Calculated properties

crystal	space group	method	remark	energy of mixing from Sc3Ir2Cu and Sc3Rh2Cu in the Cmmm structure [meV/atom]
Sc₆IrRh₃Cu₂	Cm, monoclinic	SOGGA	doubtful: it includes the strain energy of another functional's geometry	-2.972